Simulation summary

With rev-vdW-DF2, we obtain for Ir(C$_2$H$_4$)$_2$(acac) adsorbed on Ir(211) precovered with 5.5 H per nm² (1.82 nm² cell, acac: acetylacetonate) a Bader net charge Q$_{ads}$ of 0.01 e, a work function shift upon adsorption of -1.14 eV and a highest harmonic vibrational frequency of the adsorbate of 3107 cm-1.
Calculations on the Al(C$_2$H$_5$)$_3$ adsorbate on the Al termination of RuAl(100) with an existing PF$_3$ adlayer (1.9 PF$_3$ nm⁻²) (slab cell with a surface area of 1.07 nm²) with rev-vdW-DF2 (remark: an adsorbed state may be short-lived) yield a Bader net charge Q$_{ads}$ of -0.27 e, a work function shift upon adsorption of -0.53 eV and a highest harmonic vibrational frequency of the adsorbate of 3013 cm-1.
Calculations on SiH$_3$Cl at Si-terminated MoSi$_2$(112) (tetragonal polymorph) precovered by 1.8 C$_6$H$_6$ per nm² (slab cell with a surface area of 1.65 nm²) with rev-vdW-DF2 yield a Bader net charge Q$_{ads}$ of -0.03 e, a work function shift upon adsorption of -0.04 eV and a highest harmonic vibrational frequency of the adsorbate of 2186 cm-1.
Calculations on RuCl4 adsorbed on NH-precovered Ru(0001) with 7.9 NH per nm² (supercell area of 1.02 nm²) with rev-vdW-DF2 yield a Bader net charge Q$_{ads}$ of -1.31 e, a work function shift upon adsorption of 1.28 eV and a highest harmonic vibrational frequency of the adsorbate of 303 cm-1.
With rev-vdW-DF2, we obtain for Cu(iPr-amd) adsorbed on Al-terminated θ-CuAl2(001) precovered with 1.1 iPr-amd per nm² (1.83 nm² cell, iPr-amd: N,N'-diisopropylacetamidinate) a Bader net charge Q$_{ads}$ of -1.30 e, a work function shift upon adsorption of -0.25 eV and a highest harmonic vibrational frequency of the adsorbate of 3137 cm-1.
With rev-vdW-DF2, we obtain for atomic nitrogen adsorbed on the Rh(111) surface at a cyclopentadienyl precoverage of 1.9 nm⁻² (slab cell with a surface area of 1.57 nm²) a Bader net charge Q$_{ads}$ of -0.71 e, a work function shift upon adsorption of 0.03 eV and a highest harmonic vibrational frequency of the adsorbate of 522 cm-1.
With rev-vdW-DF2, we obtain for adsorbed SiH$_4$ on Mo(321) with preadsorbed Cl at 7.2 atoms/nm² (slab cell with a surface area of 1.11 nm²) (remark: an adsorbed state may be short-lived; it may split as it lands) a Bader net charge Q$_{ads}$ of -0.38 e, a work function shift upon adsorption of -0.11 eV and a highest harmonic vibrational frequency of the adsorbate of 2146 cm-1.
With rev-vdW-DF2, we obtain for CH on Si-terminated Mo$_3$Si(110) with 17.7 preadsorbed Si atoms per nm² (slab cell with a surface area of 1.35 nm²) (remark: the surface itself rearranges; an adsorbed state may be short-lived; the search may have missed a lower arrangement of the layer) a Bader net charge Q$_{ads}$ of -1.88 e, a work function shift upon adsorption of -0.10 eV and a highest harmonic vibrational frequency of the adsorbate of 2998 cm-1.
With rev-vdW-DF2, we obtain for SiH$_3$Cl on Si-terminated CoSi$_2$(111) with 9.9 Cl atoms per nm² preadsorbed (slab cell with a surface area of 1.12 nm²) (remark: the surface itself rearranges; the layer has a lower arrangement that the search missed; may include a further rebuilding of the surface) a Bader net charge Q$_{ads}$ of 0.01 e, a work function shift upon adsorption of 0.00 eV and a highest harmonic vibrational frequency of the adsorbate of 2195 cm-1.
With rev-vdW-DF2, we obtain for SiH$_4$ adsorbed on Ni-terminated δ-Ni$_2$Si(100) (axes b < a < c) precovered with 13.4 Si per nm² (slab cell with a surface area of 1.05 nm²) a Bader net charge Q$_{ads}$ of -0.02 e, a work function shift upon adsorption of -0.08 eV and a highest harmonic vibrational frequency of the adsorbate of 2180 cm-1.
With rev-vdW-DF2, we obtain for SiH3SiHSiH3 adsorbed on Co/Si-terminated CoSi(100) precovered with 3.4 CO per nm² (1.17 nm² cell) (remark: an adsorbate has partly split) a Bader net charge Q$_{ads}$ of 0.17 e, a work function shift upon adsorption of -0.16 eV and a highest harmonic vibrational frequency of the adsorbate of 2148 cm-1.
Calculations on the Co(CO)$_4$ adsorbate on the CoAl(110) slab with mixed Al–Co termination and a pre-existing adlayer of 2.2 CH$_3$CH(CH$_2$)CH$_3$ units per nm² (slab cell with a surface area of 0.91 nm²) with rev-vdW-DF2 (remark: it may split as it lands) yield a Bader net charge Q$_{ads}$ of -1.23 e, a work function shift upon adsorption of 0.89 eV and a highest harmonic vibrational frequency of the adsorbate of 1969 cm-1.
With rev-vdW-DF2, we obtain for atomic H adsorbed on Si-terminated MnP-type RhSi(011) (axes b < a < c) precovered with 15.2 H per nm² (slab cell with a surface area of 1.58 nm²) a Bader net charge Q$_{ads}$ of -0.08 e, a work function shift upon adsorption of -0.05 eV and a highest harmonic vibrational frequency of the adsorbate of 1946 cm-1.